DFT results

compound, space group, case, method, remark, result
F4 O2 Os1 Rb2, C2/m, shear strain of +2.25% between the [010] and [100] directions, r2SCAN+D3(BJ)-ATM, -, lowest zone-centre optic mode frequency (negative when imaginary) 71.69 cm-1; mean clamped-ion dielectric constant 2.574; n∞ (orientational average) 1.604
half-Heusler MgPtSb, -, -, WC, doubtful: it includes the strain energy of another functional's geometry, enthalpy of formation -0.70 eV/atom
Cd4 Sn1 Te5, Imm2, -, BEEF-vdW, -, volume per atom 39.4 Å^3/atom
ordered CdS0.6Te0.4, I-4m2, -, rVV10, -, calculated minimum direct energy gap 0.185 eV
Si1 Sr1 Zn1, P6_3/mmc, -, HISS, -, calculated E_gap 0.00 eV
F6 Fe1 In1, P-1, -, HSE06, -, volume per atom 15.0 Å^3/atom
ordered PbSi0.5Ge1.5, P3m1, -, PBEsol, -, density of electronic states g(E) within roughly 0.2 eV on either side of the Fermi level 0.151 states/eV per atom; Voigt–Reuss–Hill shear modulus 24.99 GPa; polycrystalline Young's modulus (Hill) 64.21 GPa; single-crystal elastic constant C11 84.53 GPa; single-crystal elastic constant C12 32.30 GPa; single-crystal elastic constant C13 30.43 GPa
ordered Si0.5Ge0.5, Imm2, (001) in-plane biaxial strain of -1.6%, GFN1-xTB (tight binding), -, lowest zone-centre optic mode frequency (negative when imaginary) 78.85 cm-1
calcium zirconium hexafluoride (CaZrF6), Cmme, -, DD-RSH-CAM, -, calculated E_gap 12.57 eV
TiNb2Fe2Pd, I4mm, -, GAM, -, density of electronic states g(E) within roughly 0.4 eV on either side of the Fermi level 1.036 states/eV per atom
Cu1 Sn2, Fm-3m, fixed PdSn2 cell, r2SCAN, -, ⟨dNN⟩ 2.806 angstrom; ⟨d⟩ from the Cu site to its 8 NNs 2.806 angstrom
Ag1 Nb1 Ni2, P4/mmm, -, r2SCAN, without LO-TO splitting, highest optical phonon frequency at Γ 235 cm-1
Ba2SiS4, Ama2, on the lattice of Sr2SiS4, HSE06, -, ⟨dNN⟩ 2.338 angstrom; avg. 1NN shell distance (Ba site) 3.083 angstrom
Mo2 Nb1 Se8 V1, Pmm2, -, rVV10, -, volume per atom 21.6 Å^3/atom
Nb3 Se2 V1, P4mm, -, HSE06+D3(BJ), -, calculated E_gap 0.00 eV
ordered Sn0.5Ge0.5, Imm2, -, HSE06, doubtful: it includes the strain energy of another functional's geometry, enthalpy of formation 0.03 eV/atom
As4 Be1 Ge1 Si1 Zn1, I-4, -, r2SCAN, -, calculated density 4.772 g/cm^3; ⟨dNN⟩ 2.330 angstrom; length of lattice vector a 5.495 angstrom; cell length c 10.94 angstrom; ⟨d⟩ from the Zn site to its 4 NNs 2.423 angstrom
Ni1 Si1 Sr1, P4/nmm, -, CHGNet 0.3.0 (machine-learned potential), doubtful: it relaxed to a cell whose proportions differ from the given one's by over 8%, lowest zone-centre optic mode frequency (negative when imaginary) -102.3 cm-1
Re2 S1 Se1 Te2, R3m, -, rVV10, -, enthalpy of formation 0.07 eV/atom
Cu1 Ni2 Zr1, I4/mmm, -, PBEsol, -, Debye characteristic temperature from elastic data 401.0 K
Hf1 O3 Zn1, R3c, -, r2SCAN+D3(BJ)-ATM, -, lowest zone-centre optic mode frequency (negative when imaginary) 84.58 cm-1; mean clamped-ion dielectric constant 4.380; n∞ (orientational average) 2.093; birefringence Δn (ne − no) -0.032
Mg1 Rh2 Y2, Immm, at p = 1.5 GPa, HSE06, -, volume per atom 20.4 Å^3/atom
Co1 Rh1 Ta1 Zn1, I-4m2, at p = 20 GPa, r2SCAN, -, density of electronic states g(E) within roughly 0.2 eV on either side of the Fermi level 0.317 states/eV per atom; avg. Fermi velocity vF 5.853 10⁵ m/s
Al6 Nb1 Rh4 Ta1, I4/mmm, -, rev-vdW-DF2, -, volume per atom 14.5 Å^3/atom